First-principles data

* Ir5In2Sn5 [I4mm]: r2SCAN meta-GGA formation energy per atom -0.26 eV per atom
* SrMgB2O5 [P21/c]: r2SCAN, of the electrons alone, at long wavelengths linear birefringence 0.080, refr. index 1.662
* GaNbO4 [C2/m]: r2SCAN with the gap of HSE06, with independent particles Im(ñ) of the film at 365 nm 0.00, film n at 365 nm 2.13
* rhombohedral yttrium oxyfluoride: r2SCAN+rVV10 crystal density 5.28 g/cc, energy above the convex hull of competing phases -31 meV per atom, energy of cohesion 6.96 eV per atom; vs measured: density 5.23 g/cm³ (rhombohedral, powder, X-ray density, X-ray diffraction)
* rock-salt barium sulfide: r2SCAN meta-GGA κ_L along the highest-κ direction at 300 K (r2SCAN, BTE) 7.59 W m-1 K-1
* BiP5 [P21]: r2SCAN meta-GGA total magnetic moment per atom 0.00 μ_B/atom
* Tl2Sn2S5 [C2/c]: HSE06 hybrid DFT theoretical bandgap 2.12 eV; vs measured: band gap 1.17 eV
* ilmenite sodium antimonate: r2SCAN meta-GGA κ_L along the highest-κ direction at 300 K (r2SCAN, BTE) 11.90 W m-1 K-1
* HgAuSeF(111) surface [Pmma]: r2SCAN meta-GGA (remark: perhaps lowered by a distortion) surface energy per unit area 0.12 J m-2
* Bi6VO12 [R-3]: r2SCAN meta-GGA total magnetic moment per atom 0.00 μ_B/atom
* ZrVGe [I4/mmm]: r2SCAN meta-GGA total magnetic moment per atom 0.00 μ_B/atom
* CaLaFeSnO6 [Pc]: HSE06, on the structure from r2SCAN+U electronic dielectric constant 4.42
* La2Pt3P [R-3m]: r2SCAN meta-GGA formation energy per atom -1.05 eV per atom
* DySb (dysprosium antimonide) [Fm-3m]: r2SCAN meta-GGA shear modulus G 42 GPa, tensile modulus 103 GPa
* tetragonal barium peroxide [I4/mmm]: r2SCAN meta-GGA formation energy per atom -2.09 eV per atom; vs measured: formation enthalpy -634 kJ/mol (298 K)
* scheelite-type potassium perrhenate: an optimally tuned hybrid (PBE-based) short-range HFX fraction α_SR (tuned) 27.8 %, spread of the Wannier function used for tuning 3.01 Å²